{"compound": "NiSc₂", "space_group": "Fd3̄m, cubic", "method": "r2SCAN+rVV10", "width of the spectral range with hyperbolic behavior [eV]": 0.00, "C* (CIE L*C*h)": 4, "CIELAB lightness": 78, "a*": -2, "b* color value (+ yellow, − blue)": -4, "plasma energy (minimum over polarisation directions) [eV]": 1.30}
{"compound": "CdCu₂S₂Se₂Si", "space_group": "C2, monoclinic", "method": "r2SCAN meta-GGA", "shear modulus μ [GPa]": 29, "E [GPa]": 76}
{"compound": "Pd₄Th", "space_group": "P4/m, tetragonal", "method": "r2SCAN meta-GGA", "density [g/cm³]": 12.34, "decomposition energy ΔEd (compound minus competing phases) [meV atom⁻¹]": 8, "cohesive energy Ec [eV per atom]": 5.27, "DOS(EF) [per eV per atom]": 0.25}
{"compound": "ullmannite-type NiSbSe", "system": "(100) facet, non-spin-polarized", "method": "r2SCAN meta-GGA", "γ_surf [J m⁻²]": 0.51}
{"compound": "CuC₃N₃H₅SBr", "space_group": "P2₁/c, monoclinic", "method": "r2SCAN+rVV10", "maximum acousto-optical figure of merit n⁶p²/(ρv³) for longitudinal sound waves [10⁻¹⁵ s³/kg]": 62.30, "maximum n⁷p²/(ρv) for Brillouin scattering [10⁻⁹ m² s/kg]": 943.3, "pressure derivative of the average refractive index (dn/dP) [10⁻³ per GPa]": 48.50}
{"compound": "WFe22B6", "space_group": "F-43m", "method": "r2SCAN, from the optical spectrum", "intraband plasma energy ħω_p [eV]": 2.74}
{"compound": "AgMn₂Zn₉", "space_group": "P4/mmm, tetragonal", "system": "(111) facet", "method": "r2SCAN meta-GGA", "γ_surf [J m⁻²]": 1.16}
{"compound": "O₄TaTl₃", "space_group": "P6₃, hexagonal", "method": "r2SCANh", "static relative permittivity": 8.9}
{"compound": "Cu₃ScSe₃", "space_group": "R3̄, rhombohedral", "method": "HSE06 with independent particles, at long wavelengths", "Δn(ω→0) (IPA on HSE06 bands)": 0.176, "static refractive index (HSE06, independent-particle approximation)": 3.02}
{"compound": "GaSiO3", "space_group": "I41/a", "system": "(112) surface", "method": "r2SCAN meta-GGA", "remark": "may be polar", "γ_surf [J m⁻²]": 0.91}
{"compound": "AlBiSn", "space_group": "I4mm, tetragonal", "method": "r2SCAN+rVV10, with independent particles", "Im(ñ) of the film at 193 nm": 2.19, "n (film, λ = 193 nm)": 0.37, "thickness for OD 3 at 193 nm [nm]": 54}
{"compound": "ZnIn2GeN4", "space_group": "I-42m", "method": "r2SCAN meta-GGA", "r2SCAN full-QHA average linear CTE at 300 K [10⁻⁶/K]": 4.7, "proportion of the positive part of the thermal expansion coefficient α at 300 K cancelled by phonons with Grüneisen parameter γ < 0, from the r2SCAN functional [%]": 2}
{"compound": "tricalcium uranate", "space_group": "R3̄, rhombohedral", "method": "HSE06 with spin-orbit coupling", "m*_DOS,e (n side) [m₀]": 29.2, "calculated smallest vertical gap relative to the band gap Eg [eV]": 0.00}
{"compound": "Sc6SbSe5", "space_group": "C2/m", "method": "r2SCAN, intrinsic part, bands filled at 300 K", "r²SCAN intrinsic SHC for a spin current polarized along its flow direction [ħ/e S/cm]": 47, "r2SCAN SHC [ħ/e S/cm]": -13}
{"compound": "ordered In₀.₅Al₀.₅Sb", "space_group": "I4̄2d, tetragonal", "system": "(110) facet", "method": "r2SCAN meta-GGA", "γ_surf [J m⁻²]": 0.53}
{"compound": "Ag₅BaLa₄", "space_group": "P4/mmm, tetragonal", "method": "r2SCAN meta-GGA", "net magnetization [μB per atom]": 0.00}